{"compound": "Sr/Ge co-substituted wurtzite AlN with cation-site fractions of 8.33% Sr and 8.33% Ge", "system": "cell and ions relaxed to zero stress, one Al40Sr4Ge4N48 SQS cell, single ferroelectric domain", "method": "DFT-LDA", "remark": "not checked against measurements", "elastic constant C11 [GPa]": 325, "elastic constant C12 [GPa]": 130, "elastic constant C13 [GPa]": 111, "elastic constant C33 [GPa]": 323, "elastic constant C44 [GPa]": 92}
{"compound": "TiN(111), with a full layer of O in the places of the next N, and H on one O in three", "system": "inhibitor layer of butylphosphonic acid (bound by BuPO3H2 → BuPO3H2*), 1.62 nm² cell", "method": "rev-vdW-DF2//r²SCAN+rVV10", "remark": "r2SCAN+rVV10 missed its lab check on layers' densities and losses", "reaction energy per added molecule (from 0 to 0.6 per nm²) [eV]": -1.44, "reaction energy per added molecule (from 0.6 to 1.2 per nm²) [eV]": -1.83, "reaction energy per added molecule (from 1.2 to 1.8 per nm²) [eV]": -1.60, "reaction energy per added molecule (from 1.8 to 2.5 per nm²) [eV]": -2.00, "reaction energy per added molecule (from 2.5 to 3.1 per nm²) [eV]": -1.62, "reaction energy per added molecule (from 3.1 to 3.7 per nm²) [eV]": -1.85}